Computed values

| compound | space group | system | theory | result |
|---|---|---|---|---|
| Cs$_2$Au$_2$SnS$_4$ | C2/c, #15 | substitutional Ga on the Sn site, 1 out of 4 | HSEsol | computed widest band gap in the vicinity of the Fermi level 1.575 eV; computed E$_{gap}$ (HOMO-LUMO) 1.297 eV; M$_{tot}$ per cell 1 Bohr magnetons; maximum atom-resolved spin moment 0.323 Bohr magnetons |
| CsNaMgO2 | C2/c | - | r2SCAN+rVV10 | electron effective mass m* 0.34 m₀ |
| ordered Fe$_2$Ga$_{0.5}$Al$_{2.5}$ | P4/mmm, #123 | - | r2SCAN meta-GGA | average DOS within approximately ±0.2 eV of the Fermi level 0.680 states/eV per atom; spin polarisation of the electronic states near the Fermi level -52.79 %; maximum atom-resolved spin moment 1.696 Bohr magnetons |
| MoFePtNi | I-4m2 | (100) surface, 3.6 Å film | DFT (PBEsol) | computed bandgap 0.0 eV |
| HfAuCu$_4$ | F$\bar{4}$3m, #216 | substitutional Nb on the Hf site, 1 out of 4 | r2SCAN meta-GGA | average DOS within approximately ±0.4 eV of the Fermi level 0.423 states/eV per atom |
| FePTe | P2$_1$/c, #14 | - | DFT-LDA | computed smallest direct gap 0.863 eV |
| Nb$_2$GaC | R3m, #160 | neutral C-site vacancy, supercell of 28 atoms | r2SCAN meta-GGA | average DOS within approximately ±0.4 eV of the Fermi level 0.417 states/eV per atom |
| MgZn$_6$S$_7$ | R3m, #160 | substitutional As on the S site (site 7 of 7), 1 out of 21 | MS-PBEl | M$_{tot}$ per cell 1 Bohr magnetons; maximum atom-resolved spin moment 0.329 Bohr magnetons |